AuZn5 (space group P-62m) by DFT-HSE06 (remark: doubtful: it includes the strain energy of another functional's geometry) → formation energy -0.13 eV/atom
K2PbSnAs2 (space group P3m1) by DFT-r2SCAN → formation energy -0.49 eV/atom
barium iridium platinum germanide (Ba2IrPtGe) (space group P4/nmm) by DFT-PBEsol → formation energy -0.61 eV/atom
PdPtSn2S8 (space group P-1) by SevenNet-l3i5+D3(BJ) (machine-learned potential) → formation energy -0.44 eV/atom
Ru2Ge3 (space group P-4c2) by PET-MAD-S 1.6 (machine-learned potential) → formation energy -0.32 eV/atom
InAl4P4As (space group Imm2) by MACE-MPA-0 (machine-learned potential) → formation energy -0.52 eV/atom
Ni-Pd-Sn compound NiPdSn8 (space group C222) by BEEF-vdW → formation energy -0.14 eV/atom
Ir2O2F3 (space group C2/c) by DFT (LDA) (remark: doubtful: it includes the strain energy of another functional's geometry) → formation energy -1.41 eV/atom
Y6P2SbAs3 (space group Cm) by DFT-HSE06 → formation energy -1.74 eV/atom
nickel gallium oxide (NiGaO3) (space group R-3) by DFT-HSE06 (remark: doubtful: it includes the strain energy of another functional's geometry) → formation energy -1.37 eV/atom
hafnium iridium antimonide (HfIrSb) (space group P-42m) by LAK (remark: doubtful: it includes the strain energy of another functional's geometry) → formation energy -0.79 eV/atom
La-Pd-Au compound La2Pd2Au3 (space group C2/m) by DFT-PBEsol → formation energy -0.76 eV/atom
Ta-W-Mo compound TaWMo (space group I4mm) by MS-PBEl (remark: doubtful: it includes the strain energy of another functional's geometry) → formation energy -0.15 eV/atom
hafnium titanium chromium nitride (Hf2Ti2CrN4) (space group Cm) by SevenNet-l3i5 (machine-learned potential) → formation energy -1.35 eV/atom
lithium lutetium telluride (LiLuTe2) (space group P-3m1) by DFT-HSE06 → formation energy -1.47 eV/atom
Ta-Ni compound Ta2Ni3 (space group P4/nmm) by MACE-MPA-0 (machine-learned potential) → formation energy -0.28 eV/atom
strontium telluride (SrTe3) (space group P-42_1m) by vdW-DF3-opt1 (remark: doubtful: it includes the strain energy of another functional's geometry) → formation energy -0.86 eV/atom
A15 Cr3Pt by DFT-r2SCAN (remark: doubtful: it includes the strain energy of another functional's geometry) → formation energy 0.22 eV/atom
barium gallium oxide (BaGa2O4) (space group P6_322) by DFT-HSE06 → formation energy -2.29 eV/atom
ordered In0.25Ga0.75Se (space group Pm-3m) by DFT-PBEsol → formation energy -0.39 eV/atom
BaSeAs2O8 (space group C2/m) by BLYP+D3 → formation energy -1.30 eV/atom
V2Pt3S3Se7 (space group Cm), sheet, 1 layer by SevenNet-0 (machine-learned potential) (remark: doubtful: it includes the strain energy of another functional's geometry) → formation energy -0.52 eV/atom
Li-Ta-Co-Al compound LiTaCoAl (space group F-43m) by DFT (LDA) (remark: doubtful: it includes the strain energy of another functional's geometry) → formation energy -0.39 eV/atom
W2MoCrC4 (space group P-62m) by DFT-r2SCAN → formation energy 0.01 eV/atom
H6SeSBr2 (space group R3m) by DFT (LDA) (remark: doubtful: it relaxed to a cell whose proportions differ from the given one's by over 8%) → formation energy -0.38 eV/atom
Ca3SiO4Br2 (space group P-1) by DFT-HSE06 (remark: doubtful: it includes the strain energy of another functional's geometry) → formation energy -2.91 eV/atom
Ti-Mo-Al-Ni compound Ti2MoAl8Ni (space group P3m1) by TM (remark: doubtful: it includes the strain energy of another functional's geometry) → formation energy -0.29 eV/atom
V2PtSi2 (space group P4/mbm) by DFT-HSE06 (remark: doubtful: it includes the strain energy of another functional's geometry) → formation energy -0.63 eV/atom
Y-Pt-In compound YPt2In (space group P2_1/m) by DFT-HSE06 (remark: doubtful: it includes the strain energy of another functional's geometry) → formation energy -1.08 eV/atom
CaLa4Y (space group P4/mmm) by r2SCAN+SOC (remark: doubtful: it includes the strain energy of another functional's geometry) → formation energy 0.02 eV/atom
Sc10SbAs7Se2 (space group Pm) by BEEF-vdW (remark: doubtful: it includes the strain energy of another functional's geometry) → formation energy -1.36 eV/atom
Pd-Sn-Pb compound Pd9SnPb2 (space group P-3m1) by SCAN+rVV10 → formation energy -0.35 eV/atom